First-principles data

When a (001) slab of NbWSi4 (about 12 Å thick) is calculated with WC, the electron work function is 4.2 eV.
When a (100)-oriented surface of tetragonal LiZr in P4/nmm (4.5 Å film) is calculated with DFT-PBE, the electronic density of states near the Fermi level (within about 0.2 eV) is 1.057 states/eV per atom.
We ran DFT-PBEsol on Fe incorporated on the Ti sublattice (FeTi) (6-fold site) in monoclinic Ti2ZrPb3O9 in Pm (1 in 4) and found that its net magnetic moment of the simulation cell (spin only) is 4 Bohr magnetons and its maximum site-projected spin moment is 2.767 Bohr magnetons.
When Zr substituting for W (site 3 of 4) in WMo in Pmm2 (1 in 16) is calculated with r2SCAN+SOC (remark: doubtful: it includes the strain energy of another functional's geometry), the substitution energy is -0.1 eV.
When tetragonal Nb2Ta2Na3KO12 in P-4m2 is calculated with HSE06@PBE, the calculated bandgap is 3.7 eV.
When a (110)-oriented surface of 3C-carborundum (6.2 Å film, hydrogen-capped) is calculated with DFT-PBEsol, the valence band maximum below the vacuum level is 5.2 eV.
When monoclinic Zn5MgO6 in P2 is calculated with DFT-r2SCAN, the lattice parameter a is 4.561 Å, the lattice parameter b is 4.557 Å and the cell parameter along the c axis is 7.213 Å.
We ran DFT-PBEsol on Cd incorporated on the vanadium sublattice (Cd_V) in orthorhombic VCuSSe in Pmm2 (12.5% Cd) and found that its electronic density of states near the Fermi level (within about 0.4 eV) is 0.432 states/eV per atom, its spin polarisation in the vicinity of the Fermi level is 93.98 %, its net magnetic moment of the simulation cell (spin only) is 13 Bohr magnetons and its maximum site-projected spin moment is 1.806 Bohr magnetons.
We ran DFT (LDA) on a (010)-oriented surface of C54 titanium disilicide (6.1 Å film) and found that its electronic density of states near the Fermi level (within about 0.2 eV) is 0.629 states/eV per atom.
When orthorhombic ordered Si1.5Ge0.5C in C222_1 is calculated with DFT-PBE, the calculated smallest direct gap is 0.272 eV.
We ran SevenNet-l3i5 (machine-learned potential) on rhombohedral TiMg2GeO6 in R3 and found that its atomic volume is 10 Å³/atom.
When a two-dimensional structure of SnSSe is calculated with MS2 (remark: doubtful), the valence band maximum below the vacuum level is 6.5 eV.
We ran DFT-r2SCAN on the (110) surface of ZrTiSi4 in F222 (8.5 Å film) and found that its electronic density of states near the Fermi level (within about 0.2 eV) is 0.536 states/eV per atom.
We ran DFT-PBEsol on trigonal PbSbAsO6 in P312 and found that its average electron effective mass is 0.37 m_0.
We ran DFT-PBEsol on neutral interstitial H (H_i) in Au (gold) (27-atom cell) (remark: doubtful: the k-mesh, or the interpolation on it, may be too coarse) and found that its electronic density of states near the Fermi level (within about 0.4 eV) is 0.279 states/eV per atom.
We ran GFN1-xTB (tight binding) on Al5InP6 in P31m and found that its arithmetic mean of the Voigt and Reuss shear moduli is 33.36 GPa, its Hill-averaged Young's modulus is 86.28 GPa, its highest zone-center phonon frequency of the computed cell is 390.8 1/cm and its E_mix (ref. InP and AlP, both P63mc) is -107.8 meV/atom.
We ran DFT-PBE on a (110)-oriented surface of tetragonal PtCu in P4/mmm (3.9 Å film) and found that its E_surf is 1.8 J/m2.
As measured, HfO2 (phase not stated) has an electron affinity of 2.5 eV. When a (010)-oriented surface of monoclinic hafnium dioxide in P2_1/c (5.2 Å film) is calculated with DFT-PBE, the CBM depth below vacuum is 2.1 eV.
When a neutral Fe-on-Pd antisite defect (FePd) in rhombohedral FePd (iron palladium) in R-3m (32-atom cell, Fe-rich) is calculated with DFT-PBE, the formation energy E_f is 0.2 eV.
When a neutral C monovacancy (VC) (site 2 of 2) in orthorhombic TiTa2C3 in Immm (30-atom cell) is calculated with DFT-PBEsol, the electronic density of states near the Fermi level (within about 0.4 eV) is 0.304 states/eV per atom.
We ran optB86b-vdW on Pt incorporated on the Ni sublattice (PtNi) in B20 nickel monosilicide (1 in 16) and found that its electronic density of states near the Fermi level (within about 0.4 eV) is 0.368 states/eV per atom.
When a neutral Cu vacancy (5-fold site) in SrCu2Sb2 in P4/nmm (30-atom cell) is calculated with DFT-r2SCAN, the electronic density of states near the Fermi level (within about 0.4 eV) is 0.321 states/eV per atom.
We ran DFT-PBEsol on Cu incorporated on the Zn sublattice (CuZn) (site 2 of 3) in monoclinic ordered Mg0.5Zn0.5O in Cm (1 in 9) and found that its net magnetic moment of the simulation cell (spin only) is 1 Bohr magnetons and its maximum site-projected spin moment is 0.574 Bohr magnetons.
We ran DFT-PBEsol on monoclinic GaAl2Sc3N6 in C2/m and found that its average electron effective mass is 0.23 m_0.
When a two-dimensional structure of orthorhombic Sb2Se3 (antimony(III) selenide) in Pnma (2 layers) is calculated with PBE+D3(BJ), the cleaving energy is 0.6 J/m2.
We ran DFT (LDA) on cubic WCr in Pm-3m (remark: doubtful: it includes the strain energy of another functional's geometry) and found that its mixing enthalpy (reference states: Cr and W, both in space group Im-3m) is 32.84 meV/atom.
We ran DFT (LDA) on a (10-10)-oriented surface of wurtzite boron monophosphide in P6_3mc (11.1 Å film) (remark: doubtful: it includes the strain energy of another functional's geometry) and found that its E_surf is 1.7 J/m2.
We ran DFT-PBEsol on a (100)-oriented surface of tetragonal WGeSi in I4mm (11.4 Å film) and found that its electronic density of states near the Fermi level (within about 0.2 eV) is 0.525 states/eV per atom.
When cubic ordered Si0.375Ge0.625 in P-43m is calculated with DFT-PBEsol (remark: doubtful), the mixing enthalpy (reference states: Si and Ge, both in space group Fd-3m) is 20.66 meV/atom.
We ran DFT-r2SCAN on hexagonal CuBi in P6_3/mmc and found that its electronic density of states near the Fermi level (within about 0.2 eV) is 0.393 states/eV per atom and its mean carrier speed at the Fermi energy is 8.788 10⁵ m/s.
When a (111)-oriented surface of face-centered cubic elemental barium (14.3 Å film) is calculated with DFT-PBEsol, the E_surf is 0.4 J/m2.
We ran DFT-r2SCAN on orthorhombic PtTiSi2 in Pmn2_1 (remark: doubtful: it includes the strain energy of another functional's geometry) and found that its E_form is -0.5 eV per atom.